{"formula": "clean TiN(100) surface", "case": "bis(ethylcyclopentadienyl)ruthenium adsorbed on a full inhibitor layer of CF3C2H4SH (bound by CF3C2H4SH → C3H4SF3* + ½ H2; 5.6 per nm²), 1.78 nm² cell", "xc": "transition-state theory on rev-vdW-DF2//r2SCAN+rVV10", "remark": "not checked against measurements; with estimated vibrations", "log10 of the molecular desorption rate constant in s⁻¹ at 150 °C": 12.0}